Calculated properties

ZnGa₂SnN₄ (#25), vanadium substituting for tin, 1-in-4 replacement
functional: DFT (LDA)
total spin moment m_s of the cell: 0.969 μ_B
highest spin moment of any atom: 0.855 μ_B

Ti₈V₄Pd₃Au (#8)
functional: DFT (PBEsol)
N(E) within ~0.4 eV of E_F: 1.023 states/eV per atom
enthalpy of mixing ΔH_mix from the Ama2 end members Ti₂VAu and Ti₂VPd: -0.720 meV/atom

monoclinic Ga2S3 (Cc), Te substituting for Ga (site 1 of 2), 1 in 24
functional: DFT (PBEsol)
total spin moment m_s of the cell: 1 μ_B
highest spin moment of any atom: 0.222 μ_B

(110)-oriented Ti₃Se surface (#82), thickness t = 14.2 Å
functional: DFT (LDA)
N(E) within ~0.2 eV of E_F: 1.089 states/eV per atom

TaW₃S₅Se₃ (#8), neutral selenium-on-tungsten antisite (Se_{W}) (site 2 of 3), 24-atom cell, μ_i = μ_i(pure element)
functional: rVV10
defect formation energy: 4.23 eV

ScPtNiGa (P-6m2), (11-20) surface, 10.4 Å film
functional: BEEF-vdW
N(E) within ~0.2 eV of E_F: 0.621 states/eV per atom

(001)-oriented caesium tribromide surface (#62), thickness t = 14.3 Å
functional: DFT (r2SCAN)
specific surface energy: 0.11 J m⁻²

(100)-oriented cadmium diarsenide surface (#14), thickness t = 9.6 Å
functional: HSE12s
CBM depth below vacuum: 3.39 eV

SnSi₃O₈ (#143)
functional: r2SCAN-L
ΔH_f: -2.45 eV atom⁻¹

MgGaAlSe₃Te (#1), neutral gallium-on-aluminum antisite (Ga_{Al}), periodic cell with 35 atoms
functional: DD-PBE0
calculated max. energy gap near E_F: 2.805 eV
calculated ε(lowest unoccupied) − ε(highest occupied): 2.805 eV

AgGa₆Sn (#123), neutral tin vacancy (V_{Sn}), periodic cell with 32 atoms
functional: DFT (r2SCAN)
average nearest-neighbor outward relaxation at the defect site: -0.309 Å
greatest distance moved by any host atom: 1.006 Å

Au₄In₃Sn₃ (#156)
functional: hybrid DFT (HSE06)
N(E) within ~0.4 eV of E_F: 0.288 states/eV per atom